First-principles data

polar o-phase (Pca21) Hf₀.₅Zr₀.₅O₂ (011) film with 4 layers of metal ions and vacuum on both sides, polar axis c, Hf and Zr in alternate planes, 1×2 cell, with 1 × (O²⁻ added on the positive face and O²⁻ taken off on the negative face) per 75 Å² cell, faces named by its polarization as cut / r2SCAN+rVV10 (remark: not checked against measurements) / relative energy of the parent bulk polymorph, referenced to bulk monoclinic P21/c 38.7 meV per cation
polar o-phase (Pca21) ZrO₂ (101) film with 8 layers of metal ions and vacuum on both sides, P ∥ c, 2 × (O → 2 F) per face, 37 Å² cell / PBEsol on r2SCAN+rVV10 geometries (remark: not checked against measurements) / relative energy of the parent bulk polymorph, referenced to bulk monoclinic P21/c 52.3 meV per cation
a free-standing (101) film of 5 cation layers cut from polar orthorhombic (Pca21) HfO2, polar axis c, bare / PBEsol on r2SCAN+rVV10 geometries (remark: not checked against measurements) / relative energy of the parent bulk polymorph, referenced to bulk monoclinic P21/c 60.0 meV per cation